Simulation summary

compound; space group; expt.; method; result
Ca6Mg(CO3)7; R-3; -; DFT-r2SCAN; "density 2.77 g/cm³; energy above competing phases 5 meV/atom; cohesive energy 6.03 eV/atom"
Mn3Fe4Co8Ni; Pm-3m; -; DFT-r2SCAN; "density 8.33 g/cm³; energy above competing phases 43 meV/atom; cohesive energy 4.60 eV/atom; states at Fermi level 0.34 per eV per atom"
Mn2Co4AlSn; R-3m; -; DFT-r2SCAN; "density 8.30 g/cm³; energy above competing phases 15 meV/atom; cohesive energy 4.26 eV/atom; states at Fermi level 0.48 per eV per atom"
LiAlSiS4; I-4; -; r2SCAN+rVV10; "density 2.16 g/cm³; energy above competing phases 2 meV/atom; cohesive energy 4.37 eV/atom"
Cs4Mg2CdZn3Te8; C2; -; DFT-r2SCAN; "density 4.79 g/cm³; energy above competing phases 0 meV/atom; cohesive energy 2.65 eV/atom"
Cs2Al2OSe3; P-1; -; DFT-r2SCAN; "density 3.68 g/cm³; energy above competing phases 97 meV/atom; cohesive energy 4.08 eV/atom"
erbium chloride; Pnnm; ErCl3 (monoclinic, C2/m): density = 3.77 g/cm³ (298 K, X-ray density); r2SCAN+rVV10; "density 4.16 g/cm³; energy above competing phases 15 meV/atom"
KNa3InGa3BiSb15; Pm; -; r2SCAN+rVV10; "density 5.43 g/cm³; energy above competing phases 17 meV/atom; cohesive energy 2.75 eV/atom"
In2Bi3; I-43d; -; DFT-r2SCAN; "density 8.72 g/cm³; energy above competing phases 236 meV/atom; cohesive energy 2.16 eV/atom; states at Fermi level 0.63 per eV per atom"
CaLa2Te4; I-42d; -; r2SCAN+rVV10; "density 6.11 g/cm³; energy above competing phases 20 meV/atom; cohesive energy 4.81 eV/atom"
ZnRh2Se4; Fd-3m; -; r2SCAN+rVV10; "density 6.91 g/cm³; energy above competing phases 17 meV/atom; cohesive energy 4.04 eV/atom"
Pt3InGa2; P6/mmm; -; DFT-PBEsol; "density 12.83 g/cm³; energy above competing phases 48 meV/atom; states at Fermi level 0.29 per eV per atom"
AlP3N6; Ia-3; -; DFT-r2SCAN; "density 4.13 g/cm³; energy above competing phases 437 meV/atom; cohesive energy 4.47 eV/atom"
LaPtTaO6; P312; -; DFT-r2SCAN; "density 8.09 g/cm³; energy above competing phases 57 meV/atom; cohesive energy 6.34 eV/atom"
MgZn4O5; P3m1; -; DFT-r2SCAN; "density 5.13 g/cm³; energy above competing phases 22 meV/atom; cohesive energy 4.04 eV/atom"
InGe3Te; R-3m; -; r2SCAN+rVV10; "density 5.56 g/cm³; energy above competing phases 32 meV/atom; cohesive energy 3.61 eV/atom"